| Crystal | Symmetry | Theory | Remark | Calculated band gap [eV] |
|---|---|---|---|---|
| Ca2Bi2O7 | Imma | GW (G0W0 from r²SCAN) | - | 2.16 |
| LiPbAuS2 | P2/c | HSE | - | 1.11 |
| cesium potassium strontium chloride (CsK2SrCl5) | Immm, no. 71 | HSE | - | 5.90 |
| ruthenium titanium germanide (Ru2TiGe) | P4/mmm, no. 123 | r²SCAN | - | 0.00 |
| CsTbGeBr6 | P312, no. 149 | HSE | 4f levels left out | 4.43 |
| PdNTe | P21/c, no. 14 | r²SCAN+rVV10 | - | 0.00 |
| strontium zinc ruthenium oxide (Sr3ZnRu2O9) | P21/c, no. 14 | HSE | - | 2.60 |
| Ca-La-Mg compound Ca5LaMg6 | Immm, no. 71 | r²SCAN | - | 0.00 |
| cesium cerium vanadium selenide (Cs2Ce2VSe6) | C2/m, no. 12 | HSE | - | 0.09 |
| Ba2MgBiSb | Cmc21 | HSE | - | 1.19 |
| iron cobalt aluminum germanide (FeCoAlGe) | P4mm, no. 99 | HSE | - | 0.00 |
| MgNi3Si2 | P63/mmc | HSE | - | 0.00 |